DFT results

Compound, Method, ΔEf [eV atom⁻¹]
full-Heusler Ni2ZrSn, vdW-DF2, -0.36